Relaxed structures from a DFT study of interstitial O near the interface of amorphous HfO2 on amorphous Al2O3

They can include metastable forms and reference structures, such as a clean host or a free molecule. Learned potentials proposed many of the starting structures, and made any amorphous part.

A periodic cell (Al52Hf40O159, charge +2), relaxed in r2SCAN:
251
Lattice="11 0 0 0 11 0 0 0 23.3476" pbc="T T T"
O 0.774 4.464 0.162
Hf 0.08 6.504 0.234
Hf 1.216 9.458 0.358
Hf 4.685 2.246 0.488
O 9.692 3.034 0.526
O 3.789 5.383 0.489
O 2.45 0.123 0.565
O 7.174 7.211 0.627
Hf 8.17 1.825 0.837
Hf 4.54 9.895 0.907
Hf 8.109 8.893 1.078
O 1.784 7.544 1.165
O 10.105 8.198 1.15
O 4.471 7.748 1.269
O 8.586 10.958 1.499
O 7.509 4.916 1.581
O 1.026 1.882 1.716
Hf 5.406 5.767 1.784
O 6.332 9.753 1.773
O 5.084 3.72 1.974
O 10.196 5.601 2.029
O 4.415 1.128 2.1
Hf 0.07 3.704 2.149
O 0.918 9.795 2.388
O 3.455 9.806 2.571
O 7.085 1.74 2.705
Hf 2.382 0.64 2.808
O 1.647 4.383 3.019
Hf 2.928 7.903 3.013
Hf 10.698 8.252 3.142
O 3.91 6.183 3.213
O 8.473 8.98 3.158
Hf 8.449 5.226 3.327
Hf 7.368 10.82 3.324
O 9.514 3.433 3.54
O 6.609 6.43 3.474
Hf 5.25 2.63 3.692
O 1.219 7.072 3.674
O 3.372 1.98 4.144
O 9.438 6.929 4.196
O 1.177 0.883 4.429
O 7.027 3.948 4.357
O 8.875 0.484 4.541
Hf 2.537 5.199 4.536
O 4.45 4.259 4.611
Hf 7.501 7.877 4.719
O 6.384 9.662 4.722
O 3.804 10.648 4.746
Hf 8.328 2.457 5.037
O 3.279 8.089 5.026
O 10.802 9.113 4.965
O 6.331 1.561 5.257
Hf 10.706 0.075 5.465
O 1.738 3.595 5.534
Hf 5.759 5.481 5.617
O 7.767 5.993 5.726
O 5.773 7.488 5.887
O 3.926 0.221 6.045
Hf 4.677 9.15 5.952
Hf 2.429 1.773 6.067
O 1.361 6.114 6.076
Hf 10.505 7.234 6.128
O 10.218 2.037 6.156
O 10.059 5.145 6.151
O 8.581 8.594 6.229
O 3.857 5.598 6.735
O 1.346 0.09 6.838
O 4.202 2.782 6.883
O 8.099 3.178 6.886
Hf 0.605 4.244 7.065
Hf 5.615 1.291 7.268
O 0.895 8.257 7.342
O 9.861 10.632 7.415
O 6.301 5 7.529
Hf 8.416 5.108 7.512
O 7.668 0.851 7.648
Hf 2.554 6.987 7.643
Hf 7.895 9.851 7.574
O 5.829 10.143 7.561
O 1.541 2.511 7.836
O 3.701 8.703 7.816
O 9.566 6.947 7.887
Hf 9.405 1.817 8.073
O 10.032 3.84 8.418
Hf 4.619 4.21 8.355
Hf 0.639 9.984 8.376
O 3.848 0.791 8.548
O 1.445 5.432 8.452
O 5.855 2.567 8.83
O 3.985 6.048 9.325
O 10.989 0.859 9.365
O 8.363 9.249 9.357
Hf 4.286 9.947 9.391
Hf 2.186 1.709 9.612
O 8.363 5.513 9.573
O 3.148 3.595 9.672
O 2.136 10.388 9.744
Hf 9.401 7.344 9.889
O 2.003 7.413 9.913
O 8.844 2.216 10.003
O 5.803 8.499 9.99
O 10.968 8.734 9.957
O 5.87 0.04 10.315
Hf 2.091 5.305 10.348
O 0.773 3.773 10.535
Hf 9.564 4.069 10.539
Hf 5.563 2.05 10.796
O 5.539 4.091 10.878
Hf 4.656 7.126 10.909
O 10.565 6.065 11
Hf 7.231 9.678 11.062
O 3.704 1.52 11.18
O 3.639 8.901 11.172
Hf 10.174 0.885 11.295
Hf 1.519 8.951 11.401
O 8.4 7.946 11.519
O 1.284 1.464 11.572
O 8.248 0.302 11.763
O 3.191 6.065 11.977
O 10.17 2.727 12.132
O 8.261 4.451 12.072
Al 6.53 4.766 12.104
O 6.212 6.528 12.058
O 10.964 10.152 12.098
Al 0.879 3.188 12.222
O 6.455 2.1 12.643
Al 2.751 1.226 12.694
Al 10.751 6.299 12.774
O 1.104 7.494 12.847
Al 7.527 7.386 12.999
O 6.803 9.135 12.988
O 0.697 4.812 13.06
O 2.127 10.453 13.171
Al 8.103 1.359 13.322
O 2.259 2.921 13.342
O 4.239 0.653 13.61
O 9.088 6.357 13.565
Al 2.73 6.651 13.631
O 9.808 0.745 13.678
O 6.59 4.605 13.884
Al 0.323 10.691 13.877
Al 8.379 4.557 13.998
O 3.551 8.222 13.981
Al 5.609 1.579 14.146
Al 3.579 10.037 14.25
O 8.619 2.818 14.301
O 6.997 0.509 14.511
O 4.371 5.884 14.451
Al 1.537 4.101 14.666
O 6.764 7.323 14.739
Al 6.826 9.747 14.665
O 0.865 1.214 14.864
Al 10.211 2.127 14.908
Al 4.907 7.554 15.008
Al 5.37 4.619 15.13
O 1.957 5.853 15.07
O 10.831 9.642 15.209
O 10.831 3.835 15.305
O 5.174 9.514 15.298
O 5.2 2.808 15.373
O 8.228 9.195 15.6
O 8.433 5.205 15.801
O 3.063 10.816 15.763
Al 8.211 7.32 15.897
Al 2.188 1.349 16.027
O 2.396 3.204 15.983
O 9.986 7.082 16.209
O 9.653 1.216 16.325
Al 10.248 5.193 16.428
Al 9.329 10.416 16.353
Al 0.065 8.456 16.499
O 4.315 7.335 16.669
Al 2.287 6.258 16.812
O 5.849 4.893 16.873
Al 4.348 10.298 16.988
Al 5.505 2.393 17.14
O 1.628 7.913 17.149
O 5.293 0.724 17.336
O 7.246 2.844 17.341
Al 7.63 4.646 17.315
O 0.734 5.489 17.347
O 7.369 7.173 17.489
Al 8.506 1.645 17.563
O 10.35 9.688 17.634
O 8.012 10.966 17.606
O 2.497 1.545 17.737
Al 2.546 3.387 17.778
Al 5.62 7.617 17.81
O 9.597 4.373 17.942
O 3.2 5.176 17.902
O 5.529 9.334 18.026
O 2.966 10.059 18.19
O 4.417 3.163 18.407
Al 4.91 4.974 18.451
Al 2.122 8.647 18.686
Al 6.875 10.246 18.705
O 1.181 3.527 18.948
Al 0.168 5.028 19.031
O 9.112 2.045 19.139
O 7.639 5.113 19.06
Al 2.703 0.494 19.24
O 5.347 6.569 19.174
Al 10.702 10.367 19.238
Al 8.018 6.982 19.271
O 0.872 0.623 19.54
O 9.737 6.864 19.513
O 7.652 8.858 19.523
Al 8.831 3.82 19.604
O 0.689 8.977 19.681
O 3.078 7.896 19.928
O 1.129 6.24 19.951
O 6.717 0.412 20.114
Al 1.021 2.288 20.206
O 2.775 1.971 20.278
O 5.392 4.419 20.272
Al 4.011 3.184 20.374
O 9.471 10.785 20.407
O 10.293 4.197 20.547
Al 0.02 7.54 20.459
O 3.805 10.622 20.532
Al 8.275 1.27 20.555
Al 2.704 6.278 20.758
O 7.865 3.043 20.907
Al 5.746 6.071 20.989
O 7.284 6.964 21.01
O 3.003 4.499 21.099
Al 3.994 8.866 21.129
Al 7.259 8.707 21.233
Al 5.293 0.308 21.27
O 5.089 2.224 21.425
O 5.669 9.352 21.6
Al 6.394 3.468 21.677
O 4.334 6.937 21.7
O 0.502 2.373 21.922
O 0.1 8.051 22.176
Al 9.567 10.624 22.151
O 8.489 0.998 22.341
Al 10.398 3.826 22.353
O 6.399 5.084 22.442
O 1.951 6.296 22.413
O 8.421 9.292 22.442
O 9.475 5.496 22.721
O 3.121 8.923 22.765
Al 2.522 4.512 22.88
O 0.102 10.924 22.924
O 5.173 0.382 23.058
O 2.838 2.753 23.234
Al 1.369 1.509 23.31
O 6.614 2.696 23.337
Al 7.817 5.688 23.326
Al 3.333 7.095 23.333

A periodic cell (Al52Hf40O159, charge +2), relaxed in r2SCAN:
251
Lattice="11 0 0 0 11 0 0 0 23.3476" pbc="T T T"
O 0.78 4.542 0.084
Hf 0.081 6.589 0.139
Hf 4.706 2.33 0.394
Hf 1.204 9.494 0.363
O 9.693 3.109 0.495
O 3.775 5.477 0.5
O 2.422 0.161 0.574
O 7.155 7.269 0.643
Hf 8.189 1.865 0.799
Hf 4.575 10.004 0.973
O 1.766 7.564 1.143
O 10.151 8.323 1.078
Hf 8.113 8.963 1.075
O 4.443 7.857 1.307
O 8.663 0.007 1.466
O 7.532 4.96 1.536
O 1.013 1.951 1.676
Hf 5.355 5.867 1.835
O 6.383 9.866 1.773
O 5.085 3.817 1.916
O 4.375 1.249 1.992
Hf 0.192 3.831 2.048
O 10.331 5.835 2.013
O 1.028 9.682 2.421
O 7.001 1.721 2.592
O 3.559 9.984 2.685
Hf 2.387 0.723 2.753
O 1.766 4.357 2.995
Hf 2.915 8.056 3.039
Hf 10.722 8.057 3.061
O 8.504 8.97 3.14
Hf 8.433 5.232 3.263
O 3.942 6.328 3.309
O 9.696 3.551 3.407
Hf 7.564 10.917 3.359
O 6.631 6.405 3.518
Hf 5.242 2.665 3.574
O 1.312 7.012 3.704
O 3.484 1.843 4.145
O 9.394 6.879 4.208
O 9.318 0.646 4.272
O 7.269 3.922 4.37
O 1.324 0.779 4.473
O 4.534 4.254 4.583
Hf 2.567 5.237 4.567
Hf 7.447 7.939 4.711
O 6.371 9.746 4.66
O 10.819 8.997 4.896
Hf 8.814 2.627 5.04
O 3.174 8.547 4.95
O 7.308 1.162 5.163
O 6.011 1.721 5.407
Hf 10.827 10.931 5.431
O 1.896 3.554 5.568
Hf 5.68 5.558 5.657
O 5.728 7.59 5.829
O 7.704 6.112 5.894
O 9.937 4.9 6.049
Hf 4.62 9.295 5.989
Hf 2.589 1.643 6.075
O 1.201 6.035 6.06
Hf 10.42 7.154 6.09
O 4.092 0.248 6.176
O 8.593 8.615 6.2
O 10.426 2.064 6.253
O 3.75 5.907 6.416
O 1.418 0.007 6.88
O 8.134 3.063 6.927
Hf 0.588 4.091 7.006
O 4.241 2.803 7.124
O 0.812 8.223 7.311
Hf 5.535 1.193 7.445
O 9.862 10.637 7.367
O 6.209 4.94 7.528
Hf 8.36 5.013 7.516
Hf 2.455 6.963 7.603
Hf 7.887 9.823 7.592
O 5.834 10.036 7.691
O 3.641 8.668 7.82
O 7.623 0.779 7.855
O 1.609 2.406 7.857
O 9.579 6.803 7.869
Hf 9.38 1.765 8.104
O 1.495 5.298 8.385
Hf 0.615 9.948 8.387
O 10.04 3.795 8.451
Hf 4.787 4.057 8.686
O 3.892 0.744 8.769
O 5.953 2.434 9.035
O 4.008 5.966 9.322
O 10.989 0.789 9.392
O 8.367 9.163 9.35
Hf 4.261 9.821 9.431
O 8.316 5.441 9.573
Hf 2.182 1.639 9.665
O 3.101 3.529 9.74
O 2.11 10.31 9.778
O 1.952 7.345 9.862
Hf 9.375 7.27 9.865
O 8.886 2.152 10.04
O 5.802 8.417 10.039
O 10.936 8.67 9.953
Hf 2.054 5.255 10.306
Hf 9.558 4.023 10.548
O 5.806 10.916 10.468
O 0.734 3.743 10.558
Hf 5.55 1.876 10.941
O 5.508 4.02 10.875
Hf 4.647 7.031 10.922
O 10.54 6.02 10.995
Hf 7.251 9.603 11.079
O 3.599 8.785 11.177
Hf 10.162 0.858 11.324
O 3.666 1.511 11.277
Hf 1.481 8.894 11.382
O 8.387 7.858 11.512
O 1.253 1.434 11.62
O 8.218 0.27 11.787
O 3.152 6.008 11.966
O 8.236 4.394 12.081
Al 6.508 4.684 12.12
O 6.198 6.446 12.075
O 10.952 10.105 12.104
O 10.154 2.702 12.174
Al 0.862 3.171 12.244
O 6.453 2.096 12.732
Al 2.712 1.208 12.764
Al 10.728 6.266 12.77
O 1.081 7.456 12.845
Al 7.514 7.316 13.001
O 6.821 9.074 12.996
O 0.67 4.791 13.079
O 2.122 10.423 13.192
Al 8.103 1.319 13.36
O 2.244 2.919 13.364
O 4.238 0.632 13.645
O 9.071 6.313 13.566
Al 2.703 6.627 13.612
O 9.807 0.709 13.691
O 6.578 4.561 13.905
Al 0.326 10.653 13.876
Al 8.369 4.517 14.006
O 3.537 8.19 13.98
Al 5.606 1.535 14.223
O 8.617 2.783 14.333
Al 3.571 10.005 14.262
O 4.362 5.848 14.448
O 6.999 0.458 14.54
Al 1.53 4.098 14.672
O 6.751 7.292 14.747
Al 6.824 9.691 14.669
O 0.882 1.193 14.849
Al 10.226 2.107 14.906
Al 4.891 7.518 15.001
Al 5.357 4.59 15.146
O 1.954 5.847 15.067
O 10.828 9.621 15.21
O 10.83 3.816 15.316
O 5.165 9.483 15.294
O 5.195 2.782 15.42
O 8.23 9.166 15.605
O 8.43 5.194 15.798
O 3.07 10.813 15.772
Al 8.211 7.297 15.892
Al 2.19 1.348 16.031
O 2.395 3.203 15.982
O 9.986 7.068 16.201
O 9.687 1.203 16.33
Al 9.325 10.406 16.346
Al 10.253 5.188 16.418
Al 0.059 8.444 16.505
O 4.293 7.311 16.663
Al 2.312 6.271 16.8
O 5.849 4.892 16.877
Al 4.353 10.303 16.99
O 1.636 7.924 17.139
Al 5.52 2.381 17.181
Al 7.628 4.656 17.315
O 0.744 5.504 17.331
O 5.329 0.706 17.362
O 7.26 2.848 17.362
O 7.361 7.166 17.478
Al 8.535 1.653 17.555
O 10.341 9.682 17.628
O 8.017 10.982 17.582
O 2.507 1.556 17.735
Al 2.547 3.394 17.771
Al 5.613 7.612 17.793
O 9.606 4.385 17.932
O 3.203 5.173 17.893
O 5.525 9.324 18.007
O 2.977 10.085 18.187
O 4.419 3.163 18.415
Al 4.91 4.981 18.45
Al 2.137 8.669 18.666
Al 6.856 10.278 18.668
O 1.177 3.552 18.934
Al 0.175 5.066 19.019
O 9.158 2.054 19.126
O 7.655 5.136 19.054
Al 2.7 0.521 19.241
O 5.332 6.584 19.163
Al 10.703 10.391 19.218
Al 8.029 7.013 19.252
O 0.871 0.647 19.527
O 9.753 6.889 19.463
O 7.66 8.891 19.484
Al 8.849 3.836 19.578
O 0.707 9.013 19.645
O 1.151 6.282 19.918
O 3.098 7.944 19.916
O 6.725 0.448 20.08
Al 1.003 2.312 20.188
O 5.403 4.446 20.246
O 2.762 2.011 20.275
Al 4.008 3.218 20.362
Al 0.03 7.581 20.404
O 9.477 10.795 20.394
Al 8.292 1.284 20.53
O 10.294 4.253 20.527
O 3.799 10.669 20.521
Al 2.726 6.338 20.734
O 7.88 3.058 20.864
Al 5.746 6.115 20.969
O 7.29 7.009 20.986
O 3.03 4.561 21.077
Al 3.998 8.912 21.138
Al 5.308 0.332 21.246
Al 7.269 8.755 21.196
O 5.097 2.264 21.4
O 5.682 9.409 21.544
Al 6.417 3.513 21.627
O 4.354 7 21.7
O 0.483 2.414 21.896
O 0.087 8.12 22.103
Al 9.577 10.644 22.142
O 8.5 1.027 22.314
Al 10.381 3.876 22.322
O 6.405 5.126 22.393
O 1.97 6.374 22.373
O 8.413 9.327 22.424
O 9.459 5.557 22.701
Al 2.54 4.589 22.848
O 3.12 8.986 22.769
O 0.11 10.974 22.906
O 5.163 0.431 23.026
O 2.833 2.821 23.191
Al 1.351 1.542 23.275
O 6.647 2.752 23.282
Al 7.793 5.759 23.294
Al 3.323 7.181 23.339

A periodic cell (Al52Hf40O159), relaxed in r2SCAN:
251
Lattice="11 0 0 0 11 0 0 0 23.3476" pbc="T T T"
O 0.781 4.472 0.166
Hf 0.077 6.514 0.247
Hf 1.229 9.476 0.381
Hf 4.695 2.241 0.495
O 9.7 3.034 0.53
O 3.793 5.386 0.477
O 2.461 0.135 0.562
O 7.189 7.222 0.615
Hf 8.173 1.832 0.841
Hf 4.546 9.887 0.913
Hf 8.106 8.906 1.089
O 1.782 7.55 1.162
O 10.094 8.201 1.155
O 4.488 7.749 1.254
O 8.585 10.966 1.489
O 7.502 4.92 1.581
O 1.051 1.901 1.733
Hf 5.388 5.77 1.802
O 6.33 9.757 1.797
O 5.076 3.716 1.97
O 10.189 5.595 2.015
O 4.435 1.118 2.101
Hf 0.09 3.716 2.169
O 0.896 9.817 2.385
O 3.43 9.789 2.547
O 7.082 1.751 2.682
Hf 2.435 0.656 2.853
Hf 2.904 7.898 3.047
O 1.633 4.421 3.061
O 3.883 6.176 3.18
Hf 10.672 8.303 3.156
O 8.473 9.002 3.165
Hf 8.448 5.236 3.328
Hf 7.36 10.843 3.351
O 9.53 3.442 3.54
O 6.613 6.446 3.469
Hf 5.247 2.644 3.705
O 1.174 7.114 3.685
O 3.357 2.048 4.127
O 9.437 6.936 4.187
O 1.201 0.887 4.441
O 7.054 3.955 4.351
O 8.9 0.503 4.517
O 4.498 4.294 4.617
Hf 2.581 5.191 4.581
O 3.922 10.68 4.645
Hf 7.505 7.886 4.732
O 6.431 9.682 4.767
Hf 8.348 2.471 5.037
O 3.269 8.052 5.029
O 10.797 9.133 4.986
O 6.366 1.558 5.218
Hf 10.728 0.097 5.481
O 1.773 3.596 5.56
Hf 5.768 5.512 5.652
O 7.777 5.999 5.729
O 5.777 7.52 5.884
Hf 4.623 9.183 5.921
O 3.992 0.256 6.015
Hf 2.475 1.757 6.071
O 10.085 5.137 6.139
O 1.389 6.107 6.093
Hf 10.544 7.223 6.119
O 10.225 2.046 6.16
O 8.603 8.574 6.24
O 3.877 5.608 6.746
O 1.35 0.081 6.839
O 4.233 2.792 6.88
O 8.106 3.184 6.885
Hf 0.628 4.242 7.077
Hf 5.617 1.278 7.226
O 0.92 8.244 7.349
O 9.851 10.633 7.414
O 6.329 4.999 7.542
Hf 8.441 5.113 7.505
Hf 7.874 9.847 7.542
O 7.671 0.85 7.593
O 5.818 10.144 7.56
Hf 2.587 6.982 7.686
O 1.551 2.504 7.834
O 3.694 8.72 7.815
O 9.607 6.931 7.88
Hf 9.396 1.816 8.075
O 10.044 3.835 8.418
Hf 4.678 4.177 8.389
Hf 0.616 9.97 8.371
O 3.829 0.796 8.528
O 1.444 5.438 8.472
O 5.874 2.518 8.829
O 4.058 5.977 9.326
O 8.324 9.236 9.327
O 10.973 0.864 9.362
Hf 4.268 9.969 9.389
Hf 2.186 1.693 9.593
O 8.371 5.512 9.556
O 3.159 3.561 9.667
O 2.117 10.389 9.728
Hf 9.42 7.365 9.875
O 10.957 8.742 9.934
O 8.818 2.225 9.989
O 2.201 7.378 9.98
O 5.754 8.502 9.989
O 5.879 0.035 10.288
Hf 2.153 5.284 10.345
Hf 9.558 4.079 10.53
O 0.766 3.808 10.552
Hf 5.577 2.024 10.797
O 5.561 4.051 10.85
Hf 4.52 7.19 10.895
O 10.53 6.082 11.016
Hf 7.208 9.657 11.037
O 3.712 1.491 11.175
O 3.639 9.027 11.238
Hf 10.176 0.861 11.288
Hf 1.519 8.927 11.365
O 8.364 7.93 11.493
O 1.282 1.469 11.561
O 8.246 0.282 11.75
O 3.201 5.988 12.029
O 6.133 6.551 12.036
O 10.152 2.709 12.115
O 8.237 4.47 12.057
Al 6.499 4.804 12.07
O 10.967 10.148 12.105
Al 0.859 3.188 12.218
O 6.46 2.075 12.646
Al 2.746 1.22 12.685
Al 10.738 6.301 12.778
O 1.107 7.481 12.844
Al 7.479 7.381 12.971
O 6.796 9.137 12.981
O 0.639 4.792 13.091
O 2.117 10.472 13.195
Al 8.104 1.346 13.309
O 2.24 2.918 13.34
O 4.238 0.658 13.616
O 9.059 6.369 13.567
Al 2.729 6.632 13.645
O 9.8 0.738 13.685
O 6.567 4.61 13.859
Al 0.323 10.685 13.871
Al 8.356 4.558 13.974
O 3.538 8.214 13.994
Al 5.615 1.569 14.149
Al 3.571 10.037 14.243
O 8.613 2.82 14.288
O 7.003 0.498 14.516
O 4.358 5.881 14.492
Al 1.516 4.091 14.668
O 6.746 7.325 14.732
Al 6.822 9.734 14.659
O 0.852 1.21 14.879
Al 10.2 2.12 14.909
Al 4.892 7.547 15.02
Al 5.369 4.617 15.129
O 1.933 5.842 15.074
O 10.824 9.638 15.21
O 10.825 3.811 15.332
O 5.171 9.515 15.298
O 5.212 2.804 15.373
O 8.223 9.186 15.6
O 8.419 5.2 15.795
O 3.064 10.815 15.764
Al 8.206 7.301 15.876
Al 2.184 1.345 16.027
O 2.399 3.2 15.98
O 9.98 7.072 16.206
O 9.64 1.21 16.325
Al 9.323 10.41 16.349
Al 10.241 5.176 16.434
Al 0.055 8.448 16.497
O 4.309 7.355 16.685
Al 2.267 6.245 16.814
O 5.849 4.888 16.875
Al 4.347 10.296 16.986
Al 5.504 2.389 17.142
O 1.619 7.909 17.146
O 5.296 0.72 17.335
Al 7.635 4.649 17.328
O 7.244 2.84 17.352
O 0.724 5.481 17.353
O 7.366 7.17 17.48
Al 8.505 1.642 17.569
O 10.346 9.686 17.633
O 8.012 10.962 17.611
O 2.488 1.541 17.735
Al 2.54 3.379 17.776
Al 5.62 7.619 17.813
O 9.588 4.359 17.936
O 3.196 5.171 17.9
O 5.528 9.335 18.033
O 2.961 10.056 18.188
O 4.413 3.159 18.406
Al 4.909 4.972 18.452
Al 2.119 8.643 18.68
Al 6.873 10.245 18.707
O 1.179 3.518 18.952
Al 0.163 5.014 19.027
O 9.116 2.039 19.142
O 7.62 5.114 19.07
Al 2.699 0.491 19.235
O 5.34 6.57 19.174
Al 10.7 10.361 19.241
Al 8.012 6.966 19.269
O 9.73 6.863 19.511
O 7.652 8.855 19.52
O 0.868 0.616 19.551
Al 8.82 3.826 19.597
O 0.684 8.968 19.677
O 3.068 7.894 19.928
O 1.122 6.23 19.952
O 6.717 0.409 20.116
Al 1.021 2.284 20.213
O 2.774 1.964 20.28
O 5.369 4.419 20.277
Al 3.999 3.184 20.379
O 9.47 10.777 20.41
O 10.285 4.186 20.549
Al 0.013 7.532 20.459
O 3.806 10.618 20.529
Al 8.276 1.269 20.555
Al 2.698 6.276 20.76
O 7.848 3.036 20.89
Al 5.746 6.07 20.983
O 7.281 6.968 21.007
O 2.985 4.495 21.1
Al 3.992 8.862 21.127
Al 7.262 8.707 21.232
Al 5.29 0.304 21.271
O 5.084 2.219 21.42
O 5.67 9.348 21.59
Al 6.386 3.468 21.671
O 4.333 6.936 21.693
O 0.513 2.377 21.932
O 0.081 8.044 22.173
Al 9.568 10.626 22.158
O 8.5 1.009 22.336
Al 10.403 3.83 22.363
O 6.411 5.084 22.427
O 1.952 6.305 22.413
O 8.412 9.303 22.445
O 9.476 5.493 22.719
O 3.125 8.925 22.763
Al 2.524 4.518 22.881
O 0.103 10.921 22.928
O 5.184 0.374 23.057
O 2.851 2.761 23.237
Al 1.383 1.523 23.332
O 6.615 2.696 23.327
Al 7.818 5.689 23.331
Al 3.333 7.1 23.337
